Calculated properties

CCC* + C* formation from the star isomer of C4* on the (10-15) surface of ruthenium, star-C4: three bare carbon atoms around a fourth / RPBE//rev-vdW-DF2 / activation barrier from the adsorbed reactant: 0.44 eV
HCOOH(a) → HCOO(a) + H(a) on the Mo(110) surface with a preadsorbed fluorine density of 10.7 atoms/nm², slab area 1.12 × 10⁻¹⁴ cm² per cell / rev-vdW-DF2 (remark: this method missed its lab check on clean surfaces' barriers; the layer rearranges into a higher form than its reference, and a lower one may exist; the layer has a lower arrangement that the search missed; the barrier may be too high, as the path starts above the reactants' lowest state) / activation barrier from the adsorbed reactant: 0.82 eV / reverse activation barrier from the separately adsorbed products: 1.85 eV